Computed values

Formula, Space group, Method, Remark, Mixing energy relative to Fr2LuAgBr6 and Fr2LuAgI6 in the Fm-3m structure [meV atom⁻¹]
Fr2LuAgI2Br4, "I4/mmm, tetragonal", B3PW91, doubtful: it includes the strain energy of another functional's geometry, 3.732